First-principles data

SrIn2O4 in P21/c, temperature: 300 by Boltzmann equation in PET-MAD, on a structure that the potential relaxed and DFT didn't → coherence fraction κ$_C$/κ$_L$ at 300 K (MLIP, BTE) 41.97 %, fraction of the scattering of heat-carrying phonons arising from four-phonon (4ph) processes at 300 K in a Boltzmann transport calculation with a machine learning interatomic potential (MLIP) 9.7 %, thermal-conductivity-weighted median phonon mean free path at 300 K from the BTE with a machine-learning interatomic potential 12.2 nm, 300 K lattice thermal conductivity (LTC) along a from the Peierls–Boltzmann equation using a machine-learned potential 1.47 W m⁻¹ K⁻¹, lattice thermal conductivity along the b axis at 300 K from the Boltzmann transport equation with a machine-learning potential 1.31 W m⁻¹ K⁻¹, c-axis lattice thermal conductivity at 300 K from the Boltzmann transport equation with a machine-learned potential 1.55 W m⁻¹ K⁻¹
β-TaON, temperature: 300, grain: 20 by Boltzmann equation in PET-MAD, on a structure that the potential relaxed and DFT didn't → coherence fraction κ$_C$/κ$_L$ at 300 K (MLIP, BTE) 1.49 %, fraction of the scattering of heat-carrying phonons arising from four-phonon (4ph) processes at 300 K in a Boltzmann transport calculation with a machine learning interatomic potential (MLIP) 2.4 %, thermal-conductivity-weighted median phonon mean free path at 300 K from the BTE with a machine-learning interatomic potential 50.8 nm, 300 K lattice thermal conductivity (LTC) along a from the Peierls–Boltzmann equation using a machine-learned potential 20.17 W m⁻¹ K⁻¹, lattice thermal conductivity along the b axis at 300 K from the Boltzmann transport equation with a machine-learning potential 22.25 W m⁻¹ K⁻¹, c-axis lattice thermal conductivity at 300 K from the Boltzmann transport equation with a machine-learned potential 20.97 W m⁻¹ K⁻¹